According to BEEF-vdW on rev-vdW-DF2 geometries, an ordered monolayer of the amine C6H7N (R-NH2 → RNH2*, R = phenyl) on clean AlN(10-10) surface (2.59 molecules per nm², 2 per cell) (remark: not checked against measurements; protons moved, so the layer isn't quite the equation's product) has a SAM formation energy per molecule vs the unfunctionalized surface and gas-phase precursor (negative if exothermic) of -2.68 eV.

According to optB88-vdW on rev-vdW-DF2 geometries, an ordered monolayer of the amine C6H7N (R-NH2 → RNH2*, R = phenyl) on clean Cu(110) (3.19 molecules per nm², 2 per cell) (remark: not checked against measurements; a thicker slab binds a little more weakly) has a SAM formation energy per molecule vs the unfunctionalized surface and gas-phase precursor (negative if exothermic) of -1.20 eV.

At the r2SCAN+rVV10 on rev-vdW-DF2 geometries level, an ordered monolayer of the phosphonic acid C12H24F3O3P (R-PO(OH)2 → RPO3H* + H*, R = 12,12,12-trifluorododecyl, H* on a surface anion) on bare wurtzite ZnO(10-10) (2.39 molecules per nm², 2 per cell) (remark: not checked against measurements; protons moved, so the layer isn't quite the equation's product) shows a SAM formation energy per molecule vs the unfunctionalized surface and gas-phase precursor (negative if exothermic) of -4.39 eV.